First-principles data

At the rev-vdW-DF2 level, Li10PNCl4 [Pm] (remark: doubtful: it includes the strain energy of another functional's geometry) shows a mixing energy relative to Li5NCl2 and Li5PCl2 in the P2/m structure of 13.96 meV/atom.